Simulation summary

rhombohedral MgZn2Be3As3H3 [R3, #146] by PET-OMat-S (machine-learned potential) (remark: doubtful: the cell and its end members may not have kept one structure) → enthalpy of mixing ΔH_mix from the P3m1 end members MgBeAsH and ZnBeAsH -0.228 meV atom⁻¹